Ti2W8Se13S16 (P-1, triclinic)
functional: G0W0 with spin-orbit coupling
computed VBM–CBM gap: 0.96 eV

CsNaSbClF6 (Cmc2_1, orthorhombic)
functional: r2SCAN
volume: 17.7 Å³ per atom

Ba2MnUO6 (I4/m, tetragonal)
functional: r2SCAN+U
maximum on-site magnetic moment: 4.19 Bohr magnetons
spontaneous magnetization: 0.38 T
energy advantage of parallel spin alignment over the best alternative arrangement: 1 meV per magnetic atom

Pb3Nb4O13 (R3m), W on Nb's site
functional: the study of a defect in HSE06 (on r2SCAN's structures)
EC − ED of the dopant (HSE06): 0.80 eV
HSE06 defect acceptor level above the VBM: 3.36 eV
min(ET − EV, EC − ET) for the deepest defect level in HSE06: 0.80 eV